[RPBE on r2SCAN geometries] Ag substituting for Zr in amorphous Zr41Si11N48, site average (remark: not checked against measurements; a learned potential made the glass; some hops don't start from their lowest state; other atoms move most in some hops; sites were chosen for an easy hop of the host's atom): jump barrier into an adjacent zirconium vacancy = 0.19 eV